Simulation summary

unsupported ($\bar{1}$11) nanosheet comprising 6 cationic layers of m-ZrO$_{2}$ (P21/c), clean, 1 Sn-for-Zr substitution per surface cell of 44 Å², dopants in the outermost cation layer; r²SCAN on r²SCAN+rVV10 geometries (remark: the same calculation in r2SCAN+rVV10 missed its lab check); segregation energy from the film's middle (negative if favorable) -0.316 eV per Sn